Calculated properties

We ran M05 on InAl₃P₃Sb (Cm, no. 8) and found that its calculated electronic band gap is 1.87 eV.